Simulation summary

MgPb2S3 [Immm], (010) surface, 11.5 Å film by LDA (remark: doubtful: it includes the strain energy of another functional's geometry) => E_surf 0.3 J/m^2
Zr5VRu4 [P4/mmm], (110) surface, 9.1 Å film by r2SCAN (remark: doubtful) => near-Fermi-level density of states (DOS, window half-width ≈ 0.2 eV) 0.660 states/eV per atom, degree of spin polarisation around EF 4.62 %, largest single-site spin moment (m_max) 2.769 Bohr magnetons
As1 Cd1 Cs1 [No. 129], (100) face, 13.8 Å thick film by HSE06 => electron affinity 2.3 eV
famatinite Cu3SbS4, In_Sb, 1 out of 4 by r2SCAN+SOC (remark: doubtful: it includes the strain energy of another functional's geometry) => ΔE_sub -1.4 eV
Cu4 Ge1 Hf3 Si1 [No. 174] by PET-MAD-S 1.6 (machine-learned potential) => Hill shear modulus 77.92 GPa, Hill-averaged Young's modulus 197.8 GPa, highest zone-center phonon frequency of the computed cell 366.6 cm⁻¹, alloy formation enthalpy from the P-62m parent compounds Hf3Cu4Si2 and Hf3Cu4Ge2 -1.762 meV atom⁻¹, VRH Poisson's ratio 0.270, polycrystalline P-wave velocity 4.769 km s⁻¹
As2 Ga3 In1 N2 [No. 6], neutral As_i, vs. pure elements, 32 atoms/cell by LDA (remark: doubtful: it includes the strain energy of another functional's geometry) => defect formation energy 1.1 eV
Li7 O6 Ta1 [No. 146], Mn_Li (site 1 of 3), 1 out of 14 by LDA+U => net spin magnetization integrated over the cell 4 Bohr magnetons, largest single-site spin moment (m_max) 4.221 Bohr magnetons
HfIrSn, (110) film, about 9 Å thick, with Ru for the outermost Ir by r2SCAN => E_vac − EF 4.0 eV
Co1 Fe3 Mn1 [No. 107], neutral Va_Fe (next to 4 Fe and 4 Mn), 25 atoms per supercell by PBEsol => average outward displacement of the defect's nearest neighbors -0.092 Å, greatest distance moved by any host atom 0.103 Å
Ca1 In2 Pd4 [No. 136], (100) face, 7.8 Å thick film by r2SCAN (remark: doubtful) => near-Fermi-level density of states (DOS, window half-width ≈ 0.2 eV) 0.464 states/eV per atom
H1 I1 O1 Sr1 [No. 186], (11-20) face, 6.3 Å thick film by HSE06 => calculated minimum direct energy gap 4.770 eV
Ca2 Cl3 Cs2 F1 H2 [No. 69] by PBEsol => calculated bandgap 3.1 eV